Calculated properties

When Co15Ni2Pd in P-62m, no. 189 is calculated with r²SCAN, the mean atomic volume is 10.9 Å³ per atom. When TiTaBi2 in C2/m, no. 12 is calculated with r2SCAN+rVV10, the mean atomic volume is 22.5 Å³ per atom.